When a surface Co atom (bonded to 9 Co, and to Mo of the adsorbate; 0.1 Å below the adsorbate-free surface's top heavy atom) beside reacted MoOCl4 (split into Cl2MoO (on Co) and 2 × Cl (on Co)) on clean (0001) surface of cobalt (adsorption density 1.19 nm⁻²) is calculated with r²SCAN ΔSCF on r²SCAN+rVV10 geometries (remark: its lab check passed, but had no case like this; its calibration, in a metal, may not carry over; other products may be lower; about the mean of a spin-split line), the core-level Co 2p3/2 binding energy (from the Fermi level, calibrated to one measured line) is 778.74 eV.

We ran RPBE ΔSCF on r²SCAN+rVV10 geometries on a surface Co atom (bonded to 7 Si, and to Si of the adsorbate; 0.4 Å below the adsorbate-free surface's top heavy atom) beside reacted SiMe2Cl2 (split into C2H6ClSi (on Co) and Cl (on Co and Si)) on adsorbate-free (111) surface of CoSi₂ with Si/Co/Si as its top three atomic layers (adsorption density 0.91 nm⁻²) (remark: its lab check passed, but had no case like this; its calibration, in a metal, may not carry over; other products may be lower) and found that its core-level Co 2p3/2 binding energy (from the Fermi level, calibrated to one measured line) is 778.61 eV.